Compound; Space group; System; Method; Computed VBM–CBM gap [eV]; measured
Mn₂B; I4/mcm, No. 140; lattice fixed to that of Co₂B; HSE06; 0.00; unstrained Mn2B (phase not stated): band gap = 0 eV (a metal, no gap)
HgGa₄Sb₄Te; R3m, No. 160; +1% [112̄0] uniaxial strain; B3PW91; 0.62; -
Ti₃NbAl₄; C2, No. 5; -; r2SCAN+SOC; 0.00; -
BeCd₂SeTe₂; Imm2, No. 44; -; HSE06; 1.79; -
NiAu2Zn; P4/mmm; -; HSE06; 0.00; -
KAg₂YCl₆; R3̄, No. 148; lattice fixed to that of KAg₂BiCl₆; LDA; 2.77; -
Hf₂TaN; Cmmm, No. 65; lattice fixed to that of Hf₂ZrN; HSE06; 0.00; -
Nb2TiSnS8; P-1; -1.5% uniaxial strain along [001]; r2SCAN+D3(BJ); 0.00; -